vdW-DF3-opt1 predicts that Mg2AsP7 (space group P1) (-3% uniaxial strain along [001], other dimensions held) has a computed minimum direct band gap of 0.464 eV. PBEsol predicts that CdLi<sub>2</sub>MgN<sub>2</sub> (space group R3m) (lattice parameters set to Li<sub>2</sub>MgZnN<sub>2</sub> values) has a mean nearest-neighbor separation of 2.059 Å and an avg. NN distance at the Cd site (10 neighbors) of 2.356 Å.